crystal & case & theory & remark & ⁶⁷Zn Fermi contact parameter a [MHz] & axial component (A∥ − A_iso)/2 of the ⁶⁷Zn hyperfine tensor [MHz] \\
\hline
ZnO (zinc monoxide) & vacancy-Na pair (V_{O}–Na_{Zn}), charge 0, spin 1/2, about Cs symmetry, nucleus: Zn with 3 O at 1.93 to 1.94 Å, with the most spin, mean of 2 alike & DD-PBE0 on HSE06 geometries & this charge is never the stable one; the isotropic part lacks core polarization & 107 & 6.87 \\